Simulation summary

## HfZnCuLiS₄ in P222, -2% [010] uniaxial strain
DFT-HSE06 results
longest Li–X distance (X = first-shell neighbor): 2.392 angstrom
average strain perpendicular to the loading direction: 0.711 %

## intermetallic Cu₄LiAl in C2/m, +2% [001] uniaxial strain
DFT-r2SCAN results
longest Li–X distance (X = first-shell neighbor): 2.675 angstrom
average strain perpendicular to the loading direction: -0.834 %

## RbLi₃S₂ (rubidium lithium sulfide) in C2/m, biaxially strained by +2.25% in the (100) plane
DFT-HSE06 results
longest Li–X distance (X = first-shell neighbor): 2.837 angstrom
out-of-plane strain ε_⊥ for the (100) orientation: -1.574 %

## LiMgCu12Al2 in Imm2
DFT-r2SCAN results
longest Li–X distance (X = first-shell neighbor): 2.584 angstrom

## CdLi₂SiS₂Se₂ in Cc, biaxially strained by -1.5% in the (001) plane
DFT-r2SCAN results
longest Li–X distance (X = first-shell neighbor): 2.520 angstrom
out-of-plane strain ε_⊥ for the (001) orientation: 0.980 %

## LiCrS₂ (lithium chromium sulfide) in C2/m, at 6 GPa
DFT-PBEsol results
longest Li–X distance (X = first-shell neighbor): 2.481 angstrom
volume change: -7.272 %

## intermetallic Ba₂Li₆In in P3̄m1, under uniaxial strain of +3% in the [0001] direction, other dimensions fixed
DFT-r2SCAN results
longest Li–X distance (X = first-shell neighbor): 3.986 angstrom

## Li₅NBr₂ in Immm
DFT-HSE06 results
longest Li–X distance (X = first-shell neighbor): 1.941 angstrom